Within HISS, S on O's site in alpha-Al2O3 (R-3c) (net spin 0 μB at charge +2 and 1 μB at charge +1) (remark: one charge is never the lowest (negative U); a lower electronic state was found; such values missed their lab check) is found to have a vertical emission energy for radiative capture of an electron by the defect in charge state +2 of 3.25 eV and an E_opt (vertical), hole photoionization to the valence band from charge +2 of 6.20 eV.

the gas-phase reaction Be(NH2)2 → Be(NH2) + NH2 was studied in PBE0-D3(BJ), where its Be-N bond length to the leaving ligand in the reactant equals 1.507 Å, its total Wiberg-Mayer bond index to the leaving ligand equals 0.53, its relaxed force constant of the bond that breaks equals 441 N/m, its total Bader charge of the departing ligand in the reactant complex equals -0.86 e and its electronic dissociation energy to unrelaxed fragments equals 489 kJ/mol.

An O atom (of a hydroxyl; neighbours Zn at 2.11 Å (which has 4 O), In at 2.24 Å (5 O), Zn at 2.25 Å (4 O); H at 0.975 Å; 0.98 Å from the defect) at interstitial H (charge +1; as a hydroxyl; nearest metals Zn at 2.4 Å, Zn at 2.4 Å, Ga at 2.7 Å, In at 2.9 Å and Zn at 3.4 Å) in low-density a-InGaZnO₄ model with ρ = 4.75 g·cm⁻³ was studied in LAK ΔSCF on r²SCAN geometries (remark: a learned potential made the glass; without the cell's charged background, about 0.2 eV higher per unit of positive charge), where its O 1s XPS binding energy shift vs. the mean over O atoms in the defect-free film equals 1.53 eV.

Within ωB97M-V without VV10//ωB97X-D3(BJ), gaseous RhH(PF3)2 (name: hydridobis(trifluorophosphine)rhodium) is found to have a μ_tot of 1.77 D.

Within optB88-vdW//r²SCAN+rVV10, the reaction [C2H3O2]* + Hf(NMe2)4 → NMe2* + [C2H3O2]Hf(NMe2)3* (Hf(NMe2)4 = tetrakis(dimethylamido)hafnium) at a full inhibitor layer of acetic acid (bound by AcOH + OH* → C2H3O2* + H2O; 3.8 per nm²) on disordered RuO2 layer on Ru(0001), with 3.8 OH per nm² (a model of ruthenium's native oxide) (1.57 nm² cell) (remark: not checked against measurements; its electronic state is in doubt; one patch of a glass that a learned potential made; other bonds change too) is found to have a reaction energy from the separated reactants to the adsorbed products of -1.71 eV.

the Σ85 (11 7 0)[001] symmetric tilt grain boundary in bcc Mo was studied in RPBE (remark: not checked against measurements), where its work of separation into two free surfaces equals 3.91 J m⁻².

Within DFT-r2SCAN, the bcc W(110) / 1 atomic plane of bcc Mo(110) / bcc W(110) junction (bottom-to-top order, ≤0.4% strain, close-packed directions aligned) (remark: this method missed its lab check; an idealized interface) is found to have a work of adhesion between the Mo and the upper W of 6.64 J m⁻².

The neutral titanium vacancy in cubic RuTi intermetallic (Pm3̄m) was studied in PBEsol on r²SCAN geometries (remark: not checked against measurements), where its formation energy referenced to bulk Ti equals 3.66 eV.

The etch step (*O)3Si(OH) + HF(g) + HF(g) → (*O)3SiF + HF(g) + H2O(g) (HF replacing OH, with a second HF as the proton's relay) on a-SiO₂ with a free-OH surface coverage of 1.4 groups/nm² (reaction site: Si, initial bonds to O: 1.62, 1.64, 1.64 and 1.66 Å, bond broken: 1.62 Å, cell area: 1.45 nm²) was studied in r²SCAN+rVV10 (remark: not checked against measurements; one patch of a glass that a learned potential made; one site of one small amorphous model; other bonds change too; the surface is metastable, as it has a lower form), where its E(separated products) − E(separated reactants) equals -0.42 eV, its ΔE (separated reactants → adsorbed products) equals -1.29 eV and its total desorption energy of the two gaseous products equals 0.87 eV.

the gas-phase reaction CoCp(CO)(NH3) → CoCp(NH3) + CO was studied in PBE0-D3(BJ) (remark: a ground state's spin is unsure), where its Co-C bond length to the leaving ligand in the reactant equals 1.784 Å, its total Wiberg-Mayer bond index to the leaving ligand equals 0.97, its relaxed force constant of the bond that breaks equals 267 N/m, its total Bader charge of the departing ligand in the reactant complex equals -0.30 e and its electronic dissociation energy to unrelaxed fragments equals 180 kJ/mol.

the gas-phase dissociation RuOCl4 → RuOCl3 + Cl was studied in CCSD(T)//ωB97X-D3(BJ) (remark: not checked against measurements; some of this molecule's thresholds have a large triples correction), where its ΔE_diss(0 K) equals 1.64 eV.

An In atom (bonded to 5 O; 3.15 Å from the defect) at an O vacancy holding one H (charge +1; as H on metal; the missing O was bonded to 3 In; nearest metals In at 2.1 Å, In at 2.3 Å, In at 3.1 Å, In at 3.7 Å and In at 3.9 Å) in amorphous In2O3 was studied in LAK on r²SCAN geometries (remark: such values missed their lab check, which had only other elements; a learned potential made the glass; includes a lasting rearrangement of the glass), where its QCC C_Q for In-115 equals 325 MHz.

the hydrolytic cleavage of the Ge-Ge bond of GeH(GeH₃)F-GeH₃ in liquid water (cluster model for Ge) (neat H₂O, associative path, 3 added explicit H₂O) was studied in ωB97M-V/C-PCM//B3LYP-D4 (remark: this method missed its lab check), where its reactant-complex free energy at 25 °C, referenced to the free reactants equals 32.5 kJ/mol, its ΔG(INT1, adduct) at 25 °C relative to separated reactants equals 14.7 kJ/mol, its ΔG(separated reactants → TS2) at 25 °C (H transfer with Ge–Ge bond breaking) equals 152.8 kJ/mol, its relative Gibbs energy ΔG of INT2 (bond cleaved, incoming group bound to the central atom, 25 °C, separated reactants as zero) equals 149.1 kJ/mol and its relative Gibbs energy of the post-reaction complex (25 °C, separated reactants as zero) equals 21.3 kJ/mol.

Within DFT-r2SCAN, ZrO₂ in the tetragonal P42/nmc structure with Ba replacing 3.12% of the cations, charge-balanced by vacancies on 1.56% of the O sites (epitaxially strained to the (001) plane of the polar phase at 0% biaxial strain, in its own lowest-energy orientation, single Zr₃₁BaO₆₃ SQS) (remark: the same calculation in r2SCAN+rVV10 missed its lab check; the tetragonal cell has distorted in this method) is found to have an energy referenced to the polar Pca21 film of 32.4 meV per formula unit.

the gas-phase reaction Ru(EtCp)(dmpd) → Ru(EtCp) + dmpd (dmpd: 2,4-dimethylpentadienyl) was studied in CCSD(T)//PBE0-D3(BJ) (remark: not checked against measurements), where its bond dissociation energy at 298 K (as an enthalpy) equals 541.7 kJ/mol.

the aqueous cleavage of the Ge-Si bond of Ge(SiH3)(OH)2-SiH3 (a cluster model of SiGe) by water (helped by NH3) (3 further explicit waters, etchant at 1 mol/L, associative path) was studied in ωB97M-V/C-PCM//B3LYP-D4 (remark: this method missed its lab check; in ωB97M-V/SMD it lies below a neighboring minimum, so is no barrier from that side), where its free energy of TS1 (Ge–O formation with H transfer) relative to the isolated reactants at 25 °C equals 49.4 kJ/mol.

Within RPBE//rev-vdW-DF2, the reaction TiCpNCl* → TiNCl* + (Cp)* on N/Ti-terminated TiN(100) (remark: DFT didn't follow the whole path) is found to have an E_a from the adsorbed reactant of 1.61 eV.

Within rev-vdW-DF2, the Al(CH₃)₃I* + TiI₃* → Al(CH₃)₂I* + Ti(CH₃)I₃* step on the (110) surface of Al₃Ti with Al termination (remark: this method puts whole depositions too far uphill; an adsorbate has partly split) is found to have an energy change of the surface reaction, each species adsorbed on its own of -0.48 eV.

Within PBEsol on r²SCAN+rVV10 geometries, an m-HfO₂ (111) slab in vacuum (P21/c, 5 cation layers) (peroxo groups on both surfaces from 1 additional O per 49 Å² on each) (remark: not checked against measurements) is found to have a surface energy γ (mean of both faces, relative to the crystal and free O2 at 0 K) of 1.5 J m⁻², an energy with respect to the bulk monoclinic (P21/c) phase and isolated O₂ at 0 K of 446.0 meV per cation, a surface peroxide formation energy E_f per extra O atom (bare slab reference, O₂ reservoir, negative if favorable) of 0.210 eV and a size of the vacuum-level shift from one face to the other of 0.00 eV.

An O atom (bonded to 3 Ga; 3.03 Å from the defect) at an O vacancy (charge +2; the missing O was bonded to 4 Ga; nearest metals Ga at 1.9 Å, Ga at 2.1 Å, Ga at 2.2 Å, Ga at 2.4 Å and Ga at 3.6 Å) in amorphous Ga-Zn mixed oxide with a molar Ga-to-Zn ratio of 5:1 was studied in LAK on r²SCAN geometries (remark: such values missed their lab check; a learned potential made the glass), where its ¹⁷O quadrupole coupling constant (C_Q) equals 5.25 MHz.

Within PBEsol + Landauer transport, the θ-CuAl₂ (101)[010] symmetric tilt grain boundary with Al replacing Cu (1.08 solute atoms/nm²) (remark: the same calculation in r2SCAN missed its lab check on pure metals' clean boundaries; a lower structure of the clean boundary exists; the solute hardly binds there; the solute's site lies off the boundary plane; may not be converged) is found to have an excess specific resistance relative to the clean boundary of 0.030 fΩ m², a specific resistance (resistance × area) of 0.667 fΩ m², a mean reflection coefficient for electrons of 40.3 % and a ballistic Landauer conductance per unit area of 0.6038 ×10¹⁵ S/m².

Within PBEsol on HSE06 geometries, a vacancy of Si next to interstitial F in diamond cubic Si (Fd-3m) (charge 0, spin 1/2, about Cs symmetry, nucleus: F with 1 Si at 1.64 Å, part of the defect, 2.88 Å from the atom with the most spin) (remark: in a test radical the isotropic part was over 25% off the all-electron value) is found to have a ¹⁹F isotropic hyperfine interaction A_iso of 83.1 MHz and an anisotropic hf coupling A_aniso of ¹⁹F (A∥ = A_iso + 2A_aniso) of 10.7 MHz.

Within rev-vdW-DF2//r²SCAN+rVV10, SiH2I2 adsorbed on a full inhibitor layer of butanethiol (bound by BuSH → C4H9S* + ½ H2; 6.1 per nm²) on bare Cu(111) (1.48 nm² cell) (remark: not checked against measurements) is found to have an adsorption energy for molecular (undissociated) adsorption, negative if favourable of -0.29 eV.

Within DFT-r2SCAN, tetragonal (P42/nmc) ZrO2 with Y on 6.25% of the cation sites and compensating vacancies on 1.56% of the O sites (clamped to the polar phase's (001) plane at -2% biaxial strain, in its own lowest orientation, one quasi-random Zr30Y2O63 cell) (remark: the same calculation in r2SCAN+rVV10 missed its lab check) is found to have a mean static dielectric constant at fixed strain of 37.5, an ε_⊥ at constant strain (4-fold axis in-plane) of 48.6, a minimum principal static dielectric constant (clamped, constant strain) of 20.7, a middle principal static relative permittivity at fixed strain of 42.0 and a greatest principal value of the static relative permittivity tensor at zero strain change of 49.7.

Within r²SCAN-D4//ωB97X-D3(BJ), gaseous Sb(CF3) (name: (trifluoromethyl)antimony) (remark: the singlet is spin-contaminated, so the true gap is probably about twice this) is found to have a singlet–triplet electronic energy gap (E_S − E_T) of 0.29 eV.

Within DFT-r2SCAN, the 4H polytype of SiC (P6₃mc) with aluminum substituted for 6.25% of its silicon atoms (3.0×10²¹ dopants per cm³) (charge-neutral periodic doping, hexagonal site bonded to 4 carbon atoms, cell fixed to the undoped r2SCAN lattice, dopant site symmetry 3m, no spin-orbit interaction) (remark: not checked against measurements; another form is close in energy, and other methods may prefer it) is found to have a host-core-aligned shift of the valence band maximum (VBM) with doping of 0.217 eV, a valence-band-edge spectral weight after doping of 78 %, a projection of the VBM state onto Al of 5.7 %, a CBM energy of the doped crystal relative to the pristine CBM, after alignment at the host cores of 0.136 eV, a spectral weight retained by the conduction band edge of 99 % and a projection of the CBM state onto Al of 1.7 %.

rhodium interstitial in amorphous TiSi (initially placed in the largest voids and relaxed, averaged over sites) was studied in DFT-r2SCAN (remark: this method missed its lab check; a learned potential made the glass; other atoms move most in some hops; single hops understate the barrier to diffusion), where its lowest single-hop migration barrier equals 1.62 eV and its solution energy at the saddle point of the lowest-barrier hop, relative to bulk Rh equals 0.17 eV.

Within DFT-PBEsol, Hf₀.₅Zr₀.₅O₂ (polar orthorhombic Pca2₁) doped with Gd on 6.25% of the cation sublattice and charge-balanced by vacancies on 1.56% of O sites (epitaxially strained to the (001) plane of the polar phase at -1% biaxial strain, in its own lowest-energy orientation, single Hf₁₅Zr₁₅Gd₂O₆₃ SQS) (remark: not checked against measurements) is found to have a pseudocubic short-axis length of 5.002 Å, an intermediate pseudo-cubic cell parameter of 5.123 Å and a longest edge of the pseudocubic cell of 5.207 Å.

Within DFT-PBEsol, polar orthorhombic (Pca21) Hf0.5Zr0.5O2 with Ti on 9.38% of the cation sites (stress-free, one quasi-random Zr15Hf14Ti3O64 cell) (remark: not checked against measurements) is found to have a mean optical dielectric constant of 5.53.

Within HSE06 on r²SCAN+rVV10 geometries, polar orthorhombic (Pca21) Hf0.5Zr0.5O2 with Y on 6.25% of the cation sites and compensating vacancies on 1.56% of the O sites ((111) film at -1% biaxial strain, one quasi-random Hf15Zr15Y2O63 cell, uniform polarization reversal through the tetragonal structure) is found to have a calculated bandgap energy (at the transition state) of 5.3 eV.

Within r²SCAN-D4//ωB97X-D3(BJ), the process CClI₂(g) + e⁻ → CClI(g) + I⁺(g) + 2e⁻ (remark: not checked against measurements) is found to have a thermochemical reaction threshold ΔE(0 K) of 12.28 eV.

Within rev-vdW-DF2, SiF2 adsorbed on bare W(110) (coverage 0.88 per nm², intact) is found to have a closest bonding distance of adsorbate Si to surface W of 2.52 Å.